Calculated properties

crystal & system & theory & remark & trap charge state in equilibrium with EF at Ev of 4H-SiC [e] & q at EF = E_CBM (4H-SiC) [e] \\
\hline
interstitial oxygen close to the interface of SiO₂ with the (112̄0) face of 4H-SiC & 0.6 Å into the amorphous SiO2 from interface 1, bonded to 2 Si at charge +2, bonded to 2 Si at charge -2 & TASK & one site in one model; shallow levels aren't counted; its rebonding leaves an atom further out short of a bond; the defect moves or rebonds away from this site; its depth differs with its charge & 2 & -2 \\